When La₂AsSe (P4/mmm) is calculated with PET-MAD-S 1.6 (machine-learned potential), the mean atomic volume is 29 Å³ per atom.